When GeO<sub>4</sub>Sn [Cmmm] is calculated with HSE06@PBE, the computed largest spacing between adjacent energy levels near the Fermi level is 2.765 eV and the computed energy separation between the highest filled and lowest empty states is 2.765 eV.

When CdO<sub>4</sub>Zn<sub>3</sub>(11-20) surface [P3m1] (slab thickness = 8.4 Å) is calculated with PBEsol+D3, the ionization energy is 5.7 eV.

Measurements on undoped SnO2 (rutile, P42/mnm) find a band gap of 3.7 eV (0 K). We ran DFT (PBEsol) on a neutral O vacancy in rutile SnO2 [P42/mnm] (24-atom cell) and found that its computed largest spacing between adjacent energy levels near the Fermi level is 1.115 eV and its computed energy separation between the highest filled and lowest empty states is 1.115 eV.

When Co<sub>2</sub>Ge<sub>2</sub>La(1 0 0) surface [I4/mmm] (slab thickness = 8.0 Å) is calculated with DFT (LDA) (remark: doubtful: it includes the strain energy of another functional's geometry), the E<sub>surf</sub> is 1.6 J/m2.

When TiTaCo2Si2 [Pmn21] is calculated with DFT (PBEsol), the heat of formation is -0.8 eV atom⁻¹.

We ran optB86b-vdW on PbS<sub>3</sub>Sn<sub>2</sub>(10-10) surface [P-3m1] (slab thickness = 14.5 Å) and found that its ionization energy is 5.0 eV.

When In3Ga3As2P3Sb [Pm] is calculated with MS2 (remark: doubtful: it includes the strain energy of another functional's geometry), the heat of formation is -0.2 eV atom⁻¹.

When Ga<sub>Si</sub> (site 5 of 5) in HfN<sub>8</sub>Si<sub>5</sub> [Pm] (1 out of 15) is calculated with DFT (r2SCAN) (remark: doubtful: it includes the strain energy of another functional's geometry), the substitution energy is 3.7 eV.

We ran DFT (PBEsol) on GeNi<sub>2</sub>Si [Pmc2<sub>1</sub>] and found that its density of states within about 0.2 eV of the Fermi energy is 0.271 states/eV per atom.

When Ge<sub>2</sub>Si<sub>3</sub>Sn(1 0 0) surface [Imm2] (H-passivated thin film, t = 4.1 Å) is calculated with PET-OMAD-S (machine-learned potential), the excess energy per unit surface area vs. the bulk and free H<sub>2</sub> molecules is 0.233 J/m2.

We ran DFT (LDA) on NaSScTe [R3m] and found that its Debye temperature from elastic wave velocities is 315.9 K.

We ran DFT (PBEsol) on AgIr [P4/mmm] (remark: doubtful) and found that its magnetic moment is 0.2 Bohr magnetons per atom.

We ran MACE-MPA-0+D3(BJ) (machine-learned potential) on AlInO<sub>3</sub> [R3] and found that its heat of formation is -2.4 eV atom⁻¹.

We ran DFT (r2SCAN) on Hf<sub>Nb</sub> (site 1 of 2) in N<sub>2</sub>NbTa [Cm] (1 out of 6) (remark: doubtful) and found that its density of states within about 0.4 eV of the Fermi energy is 0.185 states/eV per atom.

When an isolated sheet of GaInSSe [R3m] (layer count 1) is calculated with rSCAN (remark: doubtful: it includes the strain energy of another functional's geometry), the heat of formation is -0.6 eV atom⁻¹.

We ran DFT (r2SCAN) on neutral Nb<sub>Al</sub> (next to 8 Al and 4 Ti) in Al<sub>9</sub>Nb<sub>3</sub>Ti<sub>4</sub> [P4/mmm] (supercell size: 32 atoms, reference: pure elements) and found that its defect formation energy is -0.8 eV.

We ran DFT (PBE) on O<sub>B</sub> (site 6 of 8) in B<sub>8</sub>MoW<sub>3</sub> [P3m1] (12.5% O doping) and found that its density of states within about 0.4 eV of the Fermi energy is 0.319 states/eV per atom.

We ran rev-vdW-DF2 on As<sub>2</sub>Nb<sub>3</sub>V<sub>3</sub> [R32] (remark: doubtful: it includes the strain energy of another functional's geometry) and found that its formation energy referenced to the Pm-3n phases of V<sub>3</sub>As and Nb<sub>3</sub>As is 46.47 meV atom⁻¹.

We ran HSE06@PBE on rhombohedral germanium telluride and found that its computed direct band gap is 1.036 eV.

We ran DFT (PBE) on Al<sub>2</sub>CoNi [P2<sub>1</sub>] (remark: doubtful: it includes the strain energy of another functional's geometry) and found that its heat of formation is -0.5 eV atom⁻¹.

When an isolated sheet of I<sub>6</sub>InTl<sub>5</sub> is calculated with DFT (LDA), the heat of formation is -0.7 eV atom⁻¹.

When β-gallium(III) oxide(1 0 0) surface [C2/m] (slab thickness = 6.1 Å) is calculated with PBE+D3, the ionization energy is 7.0 eV.

When neutral Li<sub>i</sub> in NbTe<sub>4</sub>W [P-6m2] (24-atom simulation cell) is calculated with rev-vdW-DF2 (remark: doubtful), the density of states within about 0.4 eV of the Fermi energy is 0.345 states/eV per atom.

We ran PW91 on cubic palladium diselenide(1 0 0) surface (slab thickness = 12.4 Å) and found that its density of states within about 0.2 eV of the Fermi energy is 0.453 states/eV per atom.